First-principles data

| formula | space group | system | theory | remark | ¹⁷O NQCC [MHz] |
|---|---|---|---|---|---|
| magnesium oxide (MgO) | Fm-3m | complex of Sc incorporated on the Mg sublattice and Sc incorporated on the Mg sublattice, charge +1, spin 1/2, about D2h symmetry, nucleus: O with 4 Mg at 2.06 to 2.16 Å and 2 Sc at 2.15 to 2.16 Å, 2.15 Å from the atom with the most spin, mean of 2 alike | DD-PBE0 on HSE06 geometries | the sign means little, as η is near 1 | -0.99 |